DFT results

According to DFT-HSE06, the N–Si complex (N(O)–Si(Al)) in theta-alumina (charge +1, spin 1/2, on the Al site with 4 O at a mean 1.77 Å and the O site with 3 Al at a mean 1.79 Å, about C1 symmetry, nucleus: N with 1 Si at 1.72 Å and 2 Al at 1.86 to 1.97 Å, part of the defect and with the most spin) has an a_iso(¹⁴N) of 26.9 MHz, an axial part b of the ¹⁴N hyperfine interaction (A∥ = a_iso + 2b) of 39.9 MHz, a ¹⁴N nuclear quadrupole coupling constant of 4.99 MHz, a η_Q of 0.29, a net spin within the atom's Voronoi cell of 0.830 electrons and a PAW-sphere s spin population of the atom of 0.020 electrons. At the r²SCAN on HSE06 geometries level, the S–Zr complex (S(N)–Zr(Al)) in wurtzite aluminum nitride in P63mc (charge +1, spin 1/2, about Cs symmetry, nucleus: N with 3 Al at 1.85 to 1.87 Å and 1 Zr at 2.13 Å, 2.13 Å from the atom with the most spin) (remark: in a test radical the isotropic part was over 25% off the all-electron value) shows an a_iso(¹⁴N) of 1.60 MHz and an axial part b of the ¹⁴N hyperfine interaction (A∥ = a_iso + 2b) of 2.22 MHz. At the PBEsol on HSE06 geometries level, the Sn–vacancy complex (Sn(Ga)–V(N)) in wurtzite gallium nitride in P63mc (charge +1, spin 1/2, about C1 symmetry, nucleus: N with 3 Ga at 1.95 Å and 1 Sn at 2.10 Å, 5.05 Å from the atom with the most spin) shows an a_iso(¹⁴N) of 24.7 MHz, an axial part b of the ¹⁴N hyperfine interaction (A∥ = a_iso + 2b) of 1.98 MHz, a ¹⁴N nuclear quadrupole coupling constant of 0.66 MHz and a net spin within the atom's Voronoi cell of 0.047 electrons. At the DFT-HSE06 level, the C–Si complex (C(N)–Si(B)) in h-boron nitride in P63/mmc (at the measured lattice, charge +1, spin 1/2, about Cs symmetry, nucleus: N with 3 B at 1.43 to 1.46 Å, 2.47 Å from the atom with the most spin, mean of 2 alike) shows an a_iso(¹⁴N) of 2.76 MHz, an axial part b of the ¹⁴N hyperfine interaction (A∥ = a_iso + 2b) of 1.87 MHz, a ¹⁴N nuclear quadrupole coupling constant of -0.51 MHz, a η_Q of 0.45, a net spin within the atom's Voronoi cell of 0.033 electrons and a PAW-sphere s spin population of the atom of 0.001 electrons.